Simulation summary

Q: What does DFT-PBEsol give for sigma-9 (221)[1-10] symmetric tilt grain boundary in bcc Mo containing H (solute coverage of one atom per 0.89 nm²) (remark: the same calculation in r2SCAN missed its lab check)?
A: The lowest segregation energy, referenced to an interstitial site in bulk Mo (negative values favour segregation) is -0.92 eV.